Relaxed structures from a DFT study of Tc on Ti's site in TiO2 (P42/mnm)

They can include metastable forms, forms that only their symmetry keeps from distorting, and reference structures, such as a clean host or a free molecule. Many lattices were held, and may come from another functional. Learned potentials proposed many of the starting structures, and made any amorphous part.

A supercell with the defect (96 O, 1 Tc and 47 Ti atoms, charge +1, net moment 2 μB), relaxed in HSE06:
144
Lattice="0 9.1924 8.8595 9.1924 0 -8.8595 0 9.1924 -8.8595" pbc="T T T"
O 7.796 7.793 -14.77
Ti 9.191 9.254 -14.71
Ti 6.893 6.891 -13.268
O 5.501 8.304 -13.29
O 8.298 10.094 -13.287
O 7.789 7.789 -11.812
Ti 4.65 9.175 -11.801
Ti 9.149 9.181 -11.772
O 5.999 10.602 -11.809
O 7.781 12.389 -11.811
O 8.291 5.484 -10.336
Ti 6.899 6.828 -10.333
O 5.485 8.297 -10.336
O 3.702 10.089 -10.336
O 8.298 10.082 -10.335
Ti 6.836 11.503 -10.34
O 5.49 12.902 -10.333
O 8.303 14.691 -10.335
O 7.786 3.192 -8.859
Ti 9.158 4.55 -8.853
O 5.996 5.996 -8.86
O 3.19 7.787 -8.859
O 7.785 7.786 -8.86
Ti 9.145 9.143 -8.86
Ti 4.548 9.161 -8.86
O 6.003 10.599 -8.856
O 7.786 12.385 -8.856
Ti 9.145 13.75 -8.864
Ti 6.886 2.3 -7.386
O 5.483 3.71 -7.381
O 3.696 5.487 -7.385
O 8.297 5.486 -7.383
Ti 2.306 6.821 -7.378
Ti 6.826 6.893 -7.383
O 0.859 8.3 -7.426
O 5.483 8.291 -7.383
O 3.698 10.093 -7.388
O 8.296 10.081 -7.382
Ti 6.873 11.455 -7.385
O 5.494 12.896 -7.384
O 8.299 14.688 -7.385
Ti 6.931 16.14 -7.359
O 8.295 0.931 -7.348
Ti 2.359 11.582 -7.343
O 5.993 1.414 -5.905
O 3.191 3.194 -5.904
O 7.779 3.206 -5.897
Ti 4.569 4.543 -5.893
Ti 9.19 4.655 -5.912
O 1.4 6.008 -5.911
O 6.001 6.006 -5.903
O 3.17 7.798 -5.915
O 7.788 7.79 -5.908
Ti 9.176 9.148 -5.947
Ti 4.585 9.234 -5.894
O 1.412 10.588 -5.907
O 6 10.594 -5.91
O 3.192 12.39 -5.904
O 7.79 12.382 -5.904
Ti 4.677 13.792 -5.899
Ti 9.162 13.789 -5.902
O 6.007 15.197 -5.91
Ti 6.925 2.381 -4.417
O 0.895 3.705 -4.431
O 5.487 3.713 -4.427
O 3.704 5.495 -4.428
O 8.303 5.502 -4.43
Ti 6.897 6.886 -4.449
Ti 2.29 6.952 -4.445
O 0.888 8.303 -4.427
O 5.486 8.298 -4.433
O 3.704 10.088 -4.429
O 8.303 10.081 -4.432
Ti 2.259 11.479 -4.408
Ti 6.949 11.487 -4.409
O 0.895 12.89 -4.428
O 5.495 12.896 -4.432
O 3.713 14.68 -4.433
O 8.297 14.68 -4.428
Ti 2.378 16.117 -4.434
O 3.198 3.192 -2.956
Ti 0.033 4.567 -2.96
Ti 4.598 4.677 -2.96
O 1.402 5.999 -2.95
O 6.005 6.007 -2.95
O 3.19 7.791 -2.957
Ti 4.59 9.146 -2.953
O 1.404 10.595 -2.953
O 3.193 12.384 -2.955
Ti 4.545 13.768 -2.965
O 1.414 15.186 -2.956
O 6.005 15.193 -2.957
O 3.206 16.972 -2.964
O 7.791 7.796 -2.95
O 6.008 10.594 -2.949
O 7.798 12.365 -2.946
Ti 0.063 13.804 -2.945
Ti 2.393 2.358 -1.517
O 0.899 3.697 -1.472
O 3.703 5.494 -1.476
Ti 2.249 6.856 -1.47
Ti 6.949 6.927 -1.499
O 0.887 8.296 -1.478
O 5.494 8.299 -1.475
O 3.698 10.085 -1.476
Ti 2.304 11.443 -1.464
Ti 6.806 11.484 -1.474
O 0.89 12.892 -1.478
O 5.485 12.888 -1.474
O 3.709 14.675 -1.478
Ti 2.282 16.07 -1.466
O 0.929 17.487 -1.512
O 8.298 10.051 -1.433
Tc 0.062 0.062 0
O 1.371 1.37 -0.002
O 3.178 3.18 0
Ti 4.676 4.676 0.001
O 1.405 6.002 -0.004
O 6.008 6.009 0
O 3.192 7.787 -0.002
O 7.809 7.807 0
Ti 4.554 9.143 0.011
O 1.406 10.599 0
O 5.999 10.604 0.006
O 3.191 12.384 0
Ti 4.566 13.759 -0.001
O 1.41 15.193 -0.006
O 0.896 3.702 1.476
O 3.709 5.491 1.474
Ti 2.324 6.85 1.487
O 0.888 8.298 1.475
O 5.498 8.304 1.475
O 3.699 10.082 1.478
Ti 2.25 11.487 1.463
O 0.892 12.89 1.476
O 1.408 5.999 2.95
O 3.194 7.781 2.951
Ti 4.628 9.261 2.951
O 1.402 10.596 2.953
O 0.9 8.298 4.427
O 3.697 10.088 4.427
Ti 2.293 11.443 4.407
Ti 0.059 9.193 5.85
O 1.394 10.605 5.908
